Calculated properties

Task: estimate the r2SCAN+rVV10 result for Rb3HoSc2S6 (space group C2/m).
Answer: enthalpy of formation -2.1 eV per atom